r2SCAN+rVV10 gives a freestanding (010)-oriented Hf<sub>0.5</sub>Zr<sub>0.5</sub>O<sub>2</sub> thin film 5 cation layers thick, cut from the ferroelectric orthorhombic Pca2_1 phase ([001] polar axis, Hf and Zr on alternating atomic planes, pristine surfaces) (remark: not checked against measurements; it may have no barrier to the lower form; only metastable) a surface excess stress parallel to the cell edge of length 5.06 Å (positive values indicate tension) of 0.41 N/m, an in-plane surface stress normal to the 5.06 Å lattice vector (positive = tensile) of 3.71 N/m and an absolute off-diagonal component of the surface stress tensor, with one axis along the 5.06 Å cell edge of 3.16 N/m.